With MS1, we obtain for the (101) face of intermetallic Zr$_{5}$Ti$_{4}$Ir$_{4}$ (No. 87) (11.9 Å film) a work function Φ of 3.51 eV.